{"compound": "FMgO4Ru", "space_group": "C2/m, #12", "method": "r²SCAN", "average distance d_avg from F to the 2 nearest atoms [Å]": 1.915}